compound; space group; functional; remark; formation energy per atom [eV/atom]
HfZr3SnO10; R3m, No. 160; BEEF-vdW; doubtful: it includes the strain energy of another functional's geometry; -3.02
MnInAsSe; R3m, No. 160; LDA; "not the ground state; doubtful: it includes the strain energy of another functional's geometry"; 0.01
MgZr4Co5; P4/mmm; SevenNet-0 (machine-learned potential); -; -0.21
Cu2CdSnS3Se; Cc, No. 9; PBEsol; -; -0.34
Sr2Pt4Si3; I-4m2; r²SCAN; -; -0.93
Sr2AgO2Br; R-3m, No. 166; PBEsol; -; -2.07
BaNb7O9; P4/mmm, No. 123; r²SCAN; -; -2.52
RbNbS3; Amm2; PET-OMAD-S (machine-learned potential); -; -1.03
TaNbRu2Co4; Pmm2, No. 25; PBEsol; -; -0.20
HfPdCo; I4mm, No. 107; PET-OMat-S (machine-learned potential); -; -0.40
MgCoPd2B; P4/mmm; HSE06; -; -0.28
Zn4STe3; R3m; MACE-MPA-0 (machine-learned potential); -; -0.53